Calculated properties

At the PBE level, a neutral vacant Cd site (Va_Cd) (site 5 of 5) in trigonal MgCd5S3Se3 [P3m1] (36-atom supercell) (remark: doubtful: the moment doesn't fit the electron count, so bands are partly filled on this k-mesh) shows a M_tot per cell of 1.536 μ_B and a maximum spin magnetic moment on a single atom of 0.204 μ_B.

According to r²SCAN+rVV10, orthorhombic Mg2Y4Ge3Sb [Amm2] (remark: doubtful: it includes the strain energy of another functional's geometry) has a ΔEf of -0.89 eV atom⁻¹.